[r²SCAN] dinickel silicide (Ni₂Si) [Pnma], argon at an interstitial site (Arᵢ), another low site, Ar takes a site of Si and pushes that atom out, Ar next to 10 Ni and 1 Si, host Si/Ni displaced off the lattice sites, 0.21 Å from the nearest ideal Si site (remark: not checked against measurements; the whole cell distorts with the interstitial, so it may depend much on the cell's size; the small cell strains the interstitial, raising its energy): energy difference from r2SCAN's most stable Ar site with 9 Ni plus 1 Si neighbors and off-lattice host Si/Ni, excluding ZPE = 0.03 eV
[r²SCAN] Al₇BN₈ [Cm], iridium-for-boron substitution (IrB), an ordered alloy: minimum Ir–N interatomic distance in charge state -3 = 2.19 Å, distance of the Ir atom from the lattice site, charge -3 = 0.58 Å, minimum Ir–N interatomic distance in charge state -4 = 2.22 Å, distance of the Ir atom from the lattice site, charge -4 = 0.77 Å
[r2SCAN with HSE06 band edges] ferroelectric lithium tantalate, nickel-for-tantalum substitution (NiTa) (remark: less sure for a partly filled d or f shell; the carriers may be the host's own; a charge may not be stable; the host's gap is unsure; this method missed its lab check): trap level Et − Ev (+3/+2) = 0.91 eV, trap depth Ec − Et (+3/+2) = 4.53 eV
[RPBE//rev-vdW-DF2] CH₂CCHCCH* → CH₂CCHC* + CH* on the Sc/Si-terminated ScSi(010) surface (lattice parameters c < a < b): ETS − EIS, with the adsorbed reactant as initial state = 1.10 eV, transition-state energy relative to the gas-phase reactant = -1.20 eV